Calculated properties

crystal	case	method	remark	result
α-cristobalite SiO2(101) with 4.9 single silanols per nm²	C atom (in a molecule with no bond to the surface; bonded to 3 C and Hf; one of 2 alike) of intact adsorbed Hf(MeCp)2Me(OMe), coverage 0.61 per nm²	HSE06 ΔSCF on r2SCAN+rVV10 geometries	not checked against measurements	core-level C 1s binding-energy shift (relative to C bonded to 3 C and Hf in gaseous Hf(MeCp)2Me(OMe)) 0.12 eV
clean W(110) surface	C atom (bonded to 2 H and C, and to 2 W of the surface) of intact adsorbed C2H4, surface coverage 0.88 nm⁻²	r2SCAN ΔSCF on r2SCAN+rVV10 geometries	not checked against measurements	C 1s binding energy shift with respect to C bound to 2 H and another C in gaseous C₂H₄ (adsorbate-free surface's work function added) -1.83 eV; initial-state contribution to the C 1s core-level shift relative to C bonded to 2 H and C in gas-phase C₂H₄ (work function of the adsorbate-free surface added) 1.72 eV; final-state part of ΔBE(C 1s) vs. C bonded to 2 H and C in C₂H₄(g) (work function Φ of the adsorbate-free surface added) -3.55 eV